Task: estimate the PBE0-D3(BJ)/SMD//B3LYP-D4 result for the aqueous cleavage of the Si-N bond of SiF3-N(SiH3)2 (a cluster model of silicon nitride) by water (4 further explicit waters, in pure water, associative path) (remark: this method missed its lab check; no saddle was found, so a constrained structure stands in for it).
Answer: Gibbs energy of the first transition state relative to the separated reactants (Si-O forms, 25 °C) 34.1 kJ/mol

Task: estimate the r²SCAN+rVV10//rev-vdW-DF2 result for Si2H6 adsorbed on Si-terminated NiSi2(111) precovered with 8.7 Cl per nm² (supercell area of 1.15 nm²) (remark: the same calculation in rev-vdW-DF2 missed its lab check on clean surfaces; the surface itself rearranges).
Answer: adsorption energy (negative if bound) -0.26 eV and change in adsorption energy from the clean surface (positive if weaker) 0.09 eV

Task: estimate the r²SCAN on HSE06 geometries result for Ge on Y's site next to N on O's site in cubic Y2O3 [Ia-3] (charge +1, spin 1/2, on the Y site with 6 O at a mean 2.28 Å, about C1 symmetry, nucleus: Ge with 3 O at 1.82 to 1.83 Å and 1 N at 1.86 Å, part of the defect, 1.86 Å from the atom with the most spin).
Answer: quadrupole coupling eQVzz/h of ⁷³Ge 35.5 MHz and net spin on the atom (in its Voronoi cell) -0.011 electrons

Q: What does RPBE give for Pd grain-boundary diffusion in fcc Cu along the Σ5 (210)[001] symmetric tilt boundary (remark: the same calculation in r2SCAN missed its lab check)?
A: The migration barrier of the pair of substitutional Pd and a vacancy on Cu sites (along [001]) is 0.62 eV, the migration barrier of the pair of substitutional Pd and a vacancy on Cu sites (along [1-20]) is 0.68 eV, the migration barrier of the Pd interstitial or interstitialcy (along [001]) is 0.99 eV and the migration barrier of the Pd interstitial or interstitialcy (along [1-20]) is 1.27 eV.

Task: estimate the PBE0-D3(BJ)/SMD//B3LYP-D4 result for the aqueous oxidation of the Si-Ge bond of SiH(GeH3)2-GeH3 (a cluster model of SiGe) by H2O2 with F⁻ (3 further explicit waters, etchant at 1 mol/L, its parts already together, multistep oxidation) (remark: this method missed its lab check; the change with temperature is unreliable; ωB97M-V's barriers for Ge and SiGe are far above those from measured etch rates).
Answer: log10 of the Eyring rate per bond in s⁻¹ (80 °C, 1 mol/L of preassociated etchant) -3.1

Task: estimate the DD-PBE0 on HSE06 geometries result for the Al-S pair (Al_Ge–S_Ge) in Ge-I (at the measured lattice, charge 0, spin 1/2, about C3v symmetry, nucleus: Al with 1 S at 2.41 Å and 3 Ge at 2.46 Å, part of the defect, 3.95 Å from the atom with the most spin) (remark: the cell is far too small for this state; sensitive to the k-mesh; the isotropic part lacks core polarization).
Answer: isotropic ²⁷Al hyperfine coupling a 4.60 MHz and axial ²⁷Al hyperfine coupling b (A∥ = a + 2b) 1.02 MHz

Q: What does HSE06//r²SCAN+rVV10 give for a single Cu adatom on monolayer WSe2 under 1.5% of biaxial tension (remark: the same calculation in r2SCAN+rVV10 missed its lab check on barriers)?
A: The hopping diffusion barrier in the easiest direction is 0.119 eV.

Q: What does RPBE//rev-vdW-DF2 give for the surface step Cu(acac)2* → Cu(acac)* + acac* on a θ-CuAl2(001) slab with Al termination carrying 2.7 preadsorbed CH3CH(CH2)CH3 per nm² (1.83 nm² cell, acac: acetylacetonate) (remark: the surface itself rearranges; the layer rearranges into a higher form than its reference, and a lower one may exist; it may split as it lands; the search may have missed a lower arrangement of the layer)?
A: The activation barrier from the adsorbed reactant is 0.22 eV.

Task: estimate the ωB97M-V/SMD//B3LYP-D4 with no outer waters result for the aqueous conversion of [Bi(C2O4)2(H2O)3]⁻ (distorted pentagonal bipyramidal, singlet, ligand bound by 4 carboxyl O) to [Bi(C2O4)2(H2O)]⁻ (square pyramidal, singlet, ligand bound by 4 carboxyl O) (balanced by liquid water; ligand, in any protonation state: oxalate) (remark: not checked against measurements).
Answer: standard Gibbs energy change at 25 °C -11.5 kJ/mol

Task: estimate the LAK on r²SCAN geometries result for an O atom (bonded to 2 Ga and 2 Zn; 3.19 Å from the defect) at an O vacancy holding two H (charge 0; as two H on metals; the missing O was bonded to 2 In, 1 Ga and 1 Zn; nearest metals In at 2.0 Å, In at 2.2 Å, Ga at 2.3 Å, Zn at 2.8 Å and Ga at 3.3 Å) in amorphous 3:1:2 indium-gallium-zinc oxide (remark: such values missed their lab check; a learned potential made the glass; includes a lasting rearrangement of the glass).
Answer: quadrupole coupling C_Q of ¹⁷O -3.81 MHz

Task: estimate the rev-vdW-DF2 result for Al(Me-amd)Cl adsorbed on Al/Cu-terminated η2-CuAl(001) (axes b < c < a) (Me-amd: N,N'-dimethylacetamidinate).
Answer: net Bader charge on the adsorbate -1.05 e, work function change on adsorption (one adsorbate per 1.23 nm²) 0.03 eV and highest harmonic wavenumber of the adsorbate 3012 cm-1

Task: estimate the HSE06 result for the P-P pair (P_Ge–P_Si) in zinc-blende Si0.5Ge0.5 (an ordered alloy, charge +1, spin 1/2, about C3v symmetry, nucleus: Ge with 4 Si at 2.40 Å, 5.98 Å from the atom with the most spin, mean of 3 alike) (remark: the isotropic part lacks core polarization).
Answer: isotropic ⁷³Ge hyperfine coupling a -7.97 MHz and axial ⁷³Ge hyperfine coupling b (A∥ = a + 2b) -0.51 MHz

Q: What does LAK ΔSCF on r²SCAN geometries give for an O atom (neighbours Ga at 1.90 Å (which has 4 O), Ga at 1.94 Å (4 O), Zn at 2.00 Å (4 O), Zn at 2.22 Å (4 O); 2.38 Å from the defect) at an O vacancy with one H 2.4 Å away (charge -1; as H on metal; the missing O was bonded to 3 Ga; the metals nearest to the vacant site are Ga at 1.5 Å, Ga at 1.7 Å, Ga at 2.1 Å, Ga at 3.1 Å and Zn at 3.4 Å) in amorphous oxide of Ga and Zn in the atomic ratio 5:1 (remark: not checked against measurements; a learned potential made the glass; metals trap two of the electrons; without the cell's charged background, about 0.2 eV higher per unit of positive charge)?
A: The core-level O 1s binding-energy shift (relative to its element's mean in the defect-free film) is -0.71 eV.

Q: What does HSE06 give for Nb_Te defect in a free-standing 2H-MoTe2 monolayer (remark: such values missed their lab check)?
A: The transition level above valence band (+1/0) is 0.63 eV, the transition level below conduction band (+1/0) is 0.94 eV, the transition level relative to the vacuum level (+1/0) is -4.59 eV, the transition level above valence band (0/-1) is 1.13 eV, the transition level below conduction band (0/-1) is 0.44 eV and the transition level relative to the vacuum level (0/-1) is -4.09 eV.

Q: What does PBEsol on HSE06 geometries give for the S-Ti pair (S_O–Ti_Hf) in monoclinic HfO2 [#14] (charge -1, spin 1/2, on the O site with 3 Hf at a mean 2.08 Å, about C1 symmetry, nucleus: Hf with 6 O at 2.04 to 2.29 Å and 1 S at 2.49 Å, 3.95 Å from the atom with the most spin)?
A: The net spin on the atom (in its Voronoi cell) is 0.013 electrons.

Q: What does DLPNO-CCSD(T)/CBS//B3LYP-D4 plus ωB97M-V/SMD solvation give for the aqueous oxidation of the Si-C bond of Si(OH)2F-CH3 (a cluster model of a low-k organosilicate) by H2O2 (3 further explicit waters, etchant at 1 mol/L, multistep oxidation) (remark: this method missed its lab check; in ωB97M-V/SMD it lies below a neighboring minimum, so is no barrier from that side)?
A: The Gibbs energy of the first transition state relative to the separated reactants (Si-O forms and H transfer, 25 °C) is 70.5 kJ/mol.

Q: What does r2SCAN give for an O atom (bonded to 1 Ga and 2 Zn; to 1 In, 1 Ga and 2 Zn without the defect; 2.48 Å from the defect) at an O vacancy (charge +2; the missing O was bonded to 2 In, 1 Ga and 1 Zn; nearest metals Ga at 2.1 Å, In at 2.3 Å, Zn at 2.6 Å, In at 3.1 Å and Zn at 3.3 Å) in amorphous 1:2:1 indium-gallium-zinc oxide (remark: not checked against measurements; a learned potential made the glass; without the cell's charged background, about 0.2 eV higher per unit of positive charge; with the core hole its sign may differ)?
A: The initial-state O 1s binding-energy shift (relative to its element's mean in the defect-free film) is 0.01 eV and the initial-state O 1s binding-energy shift (relative to the same atom without the defect) is 0.22 eV.

Q: What does r²SCAN with HSE06 band edges give for Ta on La's site in rhombohedral LaAlO3 [R-3c] (in the growth that favours it most, with chemical potentials relative to the elements of 0 eV for Ta and -3 eV for La) (remark: not checked against measurements)?
A: The formation energy with Fermi level at valence band top (charge +2) is -3.81 eV, the formation energy with Fermi level at valence band top (charge +1) is -0.36 eV, the formation energy with Fermi level at valence band top (charge 0) is 3.73 eV, the formation energy with Fermi level at valence band top (charge -1) is 8.82 eV and the formation energy with Fermi level in mid gap is 1.51 eV.

Q: What does PBEsol on HSE06 geometries give for the Mg-Si pair (Mg_Al–Si_Al) in 2H-AlN (charge +1, spin 1/2, about C1 symmetry, nucleus: Si with 4 N at 1.74 to 1.79 Å, part of the defect, 3.78 Å from the atom with the most spin)?
A: The net spin on the atom (in its Voronoi cell) is 0.000 electrons.

Q: What does HSE06 on r²SCAN geometries give for an O atom (bonded to 1 In and 2 Ga at 1.82 to 2.30 Å) in amorphous oxide of In and Ga in the atomic ratio 1:2 (no defects, quench #3) (remark: such values missed their lab check; a learned potential made the glass)?
A: The quadrupole coupling C_Q of ¹⁷O is 2.64 MHz.

Q: What does transition-state theory on r²SCAN+rVV10 give for the etch step (*N)Si(OH)3 + H2O(g) → *NH + Si(OH)4(g) (H2O breaking the last Si-N back bond, with a neighbouring group of the surface as the proton's relay; once the site has reacted with 2 H2O) on β-Si3N4(0001) with 6.0 NH2 and 6.0 NH per nm² (1.50 nm² cell) (remark: this method missed its lab check on barriers; a lower path may exist)?
A: The log10 of the rate of crossing the barrier in s⁻¹ (from the gas at 1 Torr, per free site, 25 °C) is -14.6, the log10 of the rate of crossing the barrier in s⁻¹ (from the gas at 1 Torr, per free site, 250 °C) is -6.2, the log10 of the rate of crossing the barrier in s⁻¹ (from the gas at 1 Torr, per free site, 600 °C) is -1.6, the log10 of the rate constant of crossing the barrier in s⁻¹ (from the adsorbed state, 25 °C) is -14.0, the log10 of the rate constant of crossing the barrier in s⁻¹ (from the adsorbed state, 250 °C) is -1.3 and the log10 of the rate constant of crossing the barrier in s⁻¹ (from the adsorbed state, 600 °C) is 5.6.

Task: estimate the r2SCAN result for the C_O-H complex near the amorphous Al2O3/bixbyite In2O3(001) interface (d_int = 0.4 Å (in a-Al2O3, from interface #1)) (remark: one site in one model; the defect moves or rebonds away from this site; the passivant doesn't stay bonded at the defect; a nearby site is lower; a lower state of another sort isn't counted; includes a wider rearrangement of the stack; an unsure charge correction; its depth differs with its charge; not checked against measurements).
Answer: binding energy (positive if bound) relative to interstitial H 7.3 Å into the bixbyite In2O3 (Fermi level at the VBM of bixbyite In2O3) 0.16 eV

Task: estimate the r²SCAN ΔSCF on r²SCAN+rVV10 geometries result for a C atom (in a molecule with no bond to the surface; bonded to 2 H and 2 C; one of 2 alike) of intact adsorbed BuNH2 on OH/H-terminated Si(100)-(2×1) (one of each per dimer, all OH on the same side of the dimer row) (adsorbate coverage of 0.85 per nm²) (remark: the surface is metastable, as it has a lower form).
Answer: core-level C 1s binding energy (from the vacuum level of the adsorbate-free surface, calibrated to one measured line) 289.51 eV

Task: estimate the PBEsol on HSE06 geometries result for Si on In's site next to interstitial H in zinc-blende InP [F-43m] (charge +1, spin 1/2, about C3v symmetry, nucleus: In with 4 P at 2.54 to 2.55 Å, 2.55 Å from the atom with the most spin, mean of 3 alike) (remark: this charge is never the stable one).
Answer: net spin on the atom (in its Voronoi cell) 0.006 electrons

Task: estimate the LAK on r²SCAN geometries result for an In atom (bonded to 5 O; 3.09 Å from the defect) at an O vacancy with one H 2.2 Å away (charge -1; as H on metal; the missing O was bonded to 4 Zn; the metals nearest to the vacant site are Zn at 1.6 Å, Zn at 1.6 Å, Zn at 1.9 Å, Zn at 2.3 Å and Zn at 3.4 Å) in amorphous oxide of In and Zn in the atomic ratio 1:5 (remark: such values missed their lab check, which had only other elements; a learned potential made the glass; it may ionize in a larger cell; metals trap two of the electrons, and in HSE06 such forms are almost never as stable as charge +1; the sign means little, as η is near 1).
Answer: quadrupole coupling C_Q of ¹¹⁵In -118 MHz

Q: What does PBE0-D3(BJ) on r²SCAN+rVV10 geometries give for the reaction Si-Si + H2 → Si-H + H-Si of one molecule with one Si-Si bond in amorphous SiOₓ with x = 1.5 (modelled as Si44O66) (at one 2.36 Å bond picked for a low transition state and for a low product, with the attacked Si bonded to 2 O and 2 Si, and the leaving Si to 2 O and 2 Si at angles of 100°, 101° and 108° to the bond) (remark: the glass is a bond-switching model; the highest of 2 saddles)?
A: The calculated gap of the cell at Γ (at the transition state) is 4.42 eV.

Q: What does r2SCAN give for an N atom (bonded to 5 Ti at 2.05 to 2.16 Å and 1 La at 2.42 Å; bonded to the added La; 1.1 Å into the electrode from the electrode's outer plane that the polarization points towards) at La on Ti's site (0.3 Å outside the electrode's outer plane that the polarization points towards) in a stack of orthorhombic-phase Hf0.5Zr0.5O2 with TiN(111) top and bottom electrodes and 5.6 O atoms added per nm² (remark: one small model of the interface; the oxide has a head-to-head domain wall)?
A: The Bader charge of N (ground state) is -1.82 e.

Task: estimate the PBEsol at r²SCAN's lattice result for P on Te's site next to interstitial H in zinc-blende CdTe [F-43m] (charge 0, C3v symmetry, local vibrational mode: the highest of 4, mainly a stretch of P-H) (remark: the structure may be metastable in r2SCAN).
Answer: harmonic wavenumber (64-site cell, one k-point) 2189 cm-1

Q: What does PBEsol on HSE06 geometries give for Ni on Hf's site in HfSiO4 [I41/amd] (charge -2, spin 1, about C2v symmetry, nucleus: Si with 4 O at 1.61 to 1.64 Å, 3.45 Å from the atom with the most spin, mean of 2 alike)?
A: The net spin on the atom (in its Voronoi cell) is 0.003 electrons.

Q: What does harmonic transition-state theory on optB88-vdW//rev-vdW-DF2 give for the reaction Rh(MeCp)(chd)* → Rh(MeCp)* + chd* on Rh(100) (chd: 1,3-cyclohexadiene) (remark: the same calculation in rev-vdW-DF2 missed its lab check on barriers; the path may rise further; only an estimate, as no saddle converged)?
A: The log10 of the reaction probability per collision from the gas (300 °C) is 0.0.

Task: estimate the r²SCAN+rVV10//rev-vdW-DF2 result for SiHCl3(ads) → SiHCl2(ads) + Cl(ads) on NbSi2(10-12) (Si termination, F precoverage 11.7 nm⁻²) (supercell area of 1.53 nm²) (remark: the same calculation in rev-vdW-DF2 missed its lab check on clean surfaces' barriers; the layer has a lower arrangement that the search missed; the barrier may be too high, as the path starts above the reactants' lowest state; the surface itself rearranges; counts from the reactant's rearranged layer; the top may be too high, as its layer is in a higher form than the reactant's; may include a further rebuilding of the surface; the clean surface's value is doubtful).
Answer: energy of the transition state less that on the clean surface, both relative to the gas 1.67 eV

Task: estimate the ωB97M-V/SMD//B3LYP-D4 result for the reaction in which the F⁻ anion splits the Si–O bond of SiF3–OZr(OH)3 (a cluster model of zirconium silicate) in water (with 3 extra explicit water molecules and 1 M etchant, via an associative route) (remark: this method missed its lab check; the metal has fewer neighbors than in many solids, so may react far more easily than its film; the metal may hold too few waters; forms with a further bridge, which can be much lower, were left out).
Answer: gas-phase electronic part of the Gibbs energy barrier at 25 °C -5.0 kJ/mol, continuum solvation part of the Gibbs energy barrier at 25 °C 47.6 kJ/mol, zero-point part of the Gibbs energy barrier at 25 °C -3.0 kJ/mol, thermal enthalpy part of the Gibbs energy barrier at 25 °C 0.7 kJ/mol and entropic (-TΔS) part of the Gibbs energy barrier at 25 °C -1.6 kJ/mol